Simulation summary

According to HSE06@PBE, a (10-10) slab of lutetium fluoride (LuF$_{3}$) (P-3m1, no. 164) (film 10.1 angstroms in thickness) has a theoretical minimum direct band gap of 9.243 eV.